SnSi5C4Ge2 (P3m1) | PET-MAD-S 1.6 (machine-learned potential) | volume 14 Å³/atom
GaAl2BN4 (Cm) | PBE | volume 10 Å³/atom